Calculated properties

With r2SCAN+U shifted to the HSE06 gap, we obtain for AgFeV₂O₇ (P1̄, no. 2) a n(0) of 2.24, an optical permittivity ε_opt of 5.00, a refractive index n (λ = 589 nm) of 2.36, a birefringence in the long-wavelength limit of 0.187, a birefringence Δn at 589 nm of 0.202 and a photon energy at which the direct absorption coefficient reaches 1 μm⁻¹ of 2.79 eV.